{"compound": "BiBa3O", "space_group": "R-3m, No. 166", "system": "Si replacing Bi (Si_Bi), 1 in every 7 substituted", "method": "optB88-vdW", "remark": "doubtful: it includes the strain energy of another functional's geometry", "substitution energy E_sub [eV]": 1.6}
{"compound": "full-Heusler SnNi2Hf", "system": "W replacing Hf (W_Hf), 1 in every 8 substituted", "method": "DFT (LDA)", "remark": "doubtful: it includes the strain energy of another functional's geometry", "substitution energy E_sub [eV]": 2.7}